DFT results

Q: What does r2SCAN+U give for the manganese fluoride Mn₇F₁₆ (R3̄, No. 148)?
A: The compression modulus is 70 GPa.

Q: What does DFT (LDA) give for benitoite-type BaSnSi₃O₉?
A: The compression modulus is 123 GPa.

Q: What does r2SCAN+rVV10 give for AuSb (P63/mmc)?
A: The compression modulus is 101 GPa.

Task: estimate the r2SCAN+U result for CuB4O7 (Cmcm).
Answer: compression modulus 227 GPa

Q: What does r2SCAN+U give for PtCrSbO6 (P42nm)?
A: The compression modulus is 236 GPa.

Q: What does DFT-r2SCAN give for the nickel tin phosphide Ni₂₁Sn₂P₆ (Fm3̄m, No. 225)?
A: The compression modulus is 204 GPa.

Q: What does DFT-PBEsol give for Ti₃GeN₂ (P6₃/mmc, No. 194)?
A: The compression modulus is 212 GPa.

Task: estimate the r2SCAN+rVV10 result for Mn3(PO4)2 (P21/c).
Answer: compression modulus 94 GPa

Q: What does DFT-r2SCAN give for Na₄SiSe₄ (Pnma, No. 62)?
A: The compression modulus is 21 GPa.

Task: estimate the r2SCAN+U result for orthorhombic YTiO₃.
Answer: compression modulus 188 GPa
In experiments on it, the bulk modulus is 163 GPa (GdFeO3-type perovskite, isothermal, from high-pressure compression).

Q: What does r2SCAN+rVV10 give for the praseodymium iridium chloride PrIrCl (P3̄m1, No. 164)?
A: The compression modulus is 46 GPa.

Task: estimate the DFT-r2SCAN result for the gold hafnium zirconium oxide AuHf₈Zr₇O₃₂ (P1, No. 1).
Answer: compression modulus 209 GPa

Q: What does DFT-r2SCAN give for the titanium manganese boride TiMn₂B₄ (Immm, No. 71)?
A: The compression modulus is 240 GPa.

Task: estimate the r2SCAN+rVV10 result for the Ba-Hg-In compound Ba₃HgIn (Cmcm, No. 63).
Answer: compression modulus 18 GPa

Task: estimate the DFT-r2SCAN result for Ir2ZnB2 (I4/mmm).
Answer: compression modulus 247 GPa

Task: estimate the DFT-r2SCAN result for Be2GeSiAs4 (I-4).
Answer: compression modulus 80 GPa

Task: estimate the r2SCAN+rVV10 result for the Ca-Ag-Hg compound Ca₂Ag₂Hg (P4/mbm, No. 127).
Answer: compression modulus 47 GPa

Q: What does r2SCAN+rVV10 give for the yttrium silver selenide YAgSe₂ (P2₁2₁2₁, No. 19)?
A: The compression modulus is 59 GPa.

Q: What does r2SCAN+rVV10 give for CdGa₂Se₂S₂ (C2, No. 5)?
A: The compression modulus is 44 GPa.

Task: estimate the DFT-r2SCAN result for the Dy-Mg-Pd compound DyMgPd (P6̄2m, No. 189).
Answer: compression modulus 77 GPa

Q: What does DFT-r2SCAN give for the manganese palladium sulfide Mn₅PdS₈ (C2/m, No. 12)?
A: The compression modulus is 76 GPa.

Task: estimate the r2SCAN+rVV10 result for SO₃ (sulfur(VI) oxide) (P2₁/c, No. 14).
Answer: compression modulus 17 GPa

Task: estimate the r2SCAN+rVV10 result for the titanium nitride Ti₃N₂ (R3̄c, No. 167).
Answer: compression modulus 245 GPa

Task: estimate the r2SCAN+rVV10 result for WGa₁₅Ge₄Sb₈Te₄ (Cm, No. 8).
Answer: compression modulus 54 GPa